| crystal | symmetry | case | method | remark | result |
|---|---|---|---|---|---|
| HfZrO$_4$ (hafnium zirconate) | Pc | (N$_{O}$ + Si$_{Hf}$) complex, polar orthorhombic phase, Hf and Zr in alternate (001) planes, charge 0, spin 1/2, on the O site with 2 Hf and 1 Zr at a mean 2.11 Å, about C1 symmetry, nucleus: Si with 4 O at 1.68 to 1.98 Å and 1 N at 1.83 Å, part of the defect, 1.83 Å from the atom with the most spin | r2SCAN on HSE06 geometries | this charge is never the stable one | N↑ − N↓ in the atom's Voronoi cell -0.013 electrons |
| monoclinic zirconium(IV) oxide | P2$_1$/c | (Nb$_{Zr}$ + V$_{O}$) complex, charge -2, spin 1/2, on the O site with 4 Zr at a mean 2.21 Å, about C1 symmetry, nucleus: Nb with 6 O at 2.07 to 2.36 Å, part of the defect and with the most spin | HSE06 | transition-metal guests' couplings missed their lab check; much of the isotropic part may be the PAW potential's error; the PAW potential put a test molecule's isotropic part far off; the orbital term is left out, and may be large | smallest-magnitude principal value of the ⁹³Nb hyperfine tensor -106 MHz; intermediate-magnitude ⁹³Nb A-tensor eigenvalue -170 MHz; largest-magnitude principal value of the ⁹³Nb hyperfine tensor -332 MHz; core contribution to the ⁹³Nb Fermi contact term -47.3 MHz |
| Ag (metallic silver) | Fm-3m | pair of substitutional In and Ni atoms on the Ag sublattice, 108-site cell, d$_{pair}$ = 4.12 Å, site-to-site distance 4.11 Å, 4 host neighbors in common | PBEsol on rescaled r2SCAN geometries | the same calculation in r2SCAN missed its lab check on indium's pairs in Cu and Ag; may not be converged with the k-mesh | pair binding energy (positive when binding is favorable) -0.019 eV |
| Ni in place of one Ta atom 3.7 Å below the N-terminated ε-TaN(10-11) surface | - | - | rev-vdW-DF2 | - | h_Ni above the clean-surface top atomic plane -3.32 Å; Ni off-centering distance 0.67 Å; closest nickel–nitrogen contact distance 1.99 Å; closest nickel–tantalum contact distance 2.68 Å; Bader net atomic charge Q(Ni) 0.47 e; largest host-lattice atomic displacement u$_{max}$ 0.24 Å |
| gaseous LiI | - | name: lithium iodide | binary-encounter-Bethe (BEB) theory on G0W0 levels//ωB97X-D3(BJ) | not checked against measurements | E(σ$_{max}$) for electron-impact ionization 44 eV |
| reaction Ru(chd)(CO)* → Ru(chd)* + CO* on Ru(0001) | - | chd: 1,3-cyclohexadiene | harmonic transition-state theory on rev-vdW-DF2 | this method missed its lab check on barriers; an adsorbate's ring lies on the surface, and has nearly left its metal | log10 of the forward rate coefficient in s⁻¹ at 200 °C 7.9; log10 of the forward rate coefficient in s⁻¹ at 300 °C 9.0; log10 of the forward rate coefficient in s⁻¹ at 400 °C 9.7 |
| γ-InSe (R3m) with Zn on 2% of the In sites (3.4×10²⁰ cm⁻³) | - | bulk layered crystal, periodic array of neutral dopants, site beside 3 Se and 1 In (in its layer's lower half, along z), at the undoped r2SCAN+rVV10 lattice, site symmetry 3m, no spin-orbit coupling | r2SCAN on r2SCAN+rVV10 geometries | the same calculation in HSE06 missed its lab check; another form is close in energy, and other methods may prefer it | calculated ΔE$_g$ on doping (host-like band edges) -0.036 eV |
| amorphous gallium-zinc oxide (1:2 Ga:Zn) | - | Zn atom (bonded to 4 O; 2.67 Å from the defect) at an O vacancy holding two H (charge 0; as two H on metals; the missing O was bonded to 1 Ga and 3 Zn; nearest metals Zn at 2.0 Å, Ga at 2.2 Å, Zn at 2.3 Å, Zn at 2.3 Å and Ga at 3.3 Å) | HSE06 on r2SCAN geometries | such values missed their lab check; a learned potential made the glass | ⁶⁷Zn quadrupole coupling constant (C_Q) -16.7 MHz |
| theta-Al2O3 | C2/m | interstitial Mo, in the lowest form on its migration path | PBEsol | a rival form or path lies close; the supercell may bias an open shell's anisotropy; not checked against measurements | lowest eigenvalue of the elastic dipole tensor in charge state +2, with the Fermi level at the VBM (positive for lattice expansion) -2.9 eV; middle eigenvalue of the elastic dipole tensor, charge state +2, E$_F$ at the valence band maximum (positive for lattice expansion) 14.2 eV; P$_{max}$(q = +2, E$_F$ = E$_{VBM}$), largest eigenvalue of the elastic dipole tensor (positive = expansion) 43.9 eV |
| dissociation step [Bi(SO$_4$)(H$_2$O)$_6$]⁺ = [Bi(SO$_4$)(OH)(H$_2$O)$_5$] + H⁺ (aqueous) | - | ligand, in any protonation state: sulfate | PBE0-D3(BJ)/SMD//B3LYP-D4 with no outer waters and a literature proton hydration energy | the same calculation in ωB97M-V/SMD missed its lab check; the method's mean absolute error on like measurements is 4.1 log units | pK_a at 25 °C 3.2 |
| amorphous SiO$_2$ bearing 2.1 trimethylsiloxy (OSiMe3) groups and 2.1 OH per nm² | - | surface C atom (bonded to 3 H, and to C of the adsorbate; 0.2 Å above the adsorbate-free surface's top heavy atom) beside reacted MeCHO (turned into C3H7O (with CH3 from the slab, on Si)), coverage 0.69 × 10¹⁴ cm⁻² | PBEsol ΔSCF on r2SCAN+rVV10 geometries | its lab check passed, but had no case like this; one small patch, and a learned potential made the glass; the surface is metastable, as it has a lower form; other products may be lower | E$_B$(C 1s) (adsorbate-free surface E$_{vac}$ = 0, calibrated to one experimental line) 289.33 eV |
| gas-phase reaction SiH$_2$ClNH$_2$ + NH$_3$ → SiH$_2$(NH$_2$)$_2$ + HCl | - | - | ωB97X-D3(BJ) | - | reacting Si-Cl bond length in reactant 1 2.07 Å; Si-Cl Mayer BO (reacting bond, reactant 1) 1.10; Hirshfeld charge of Si in the first reactant 0.38 e; length of the reacting H–N bond in the second reactant 1.01 Å; H–N Mayer bond order in the second reactant (reacting bond) 1.00 |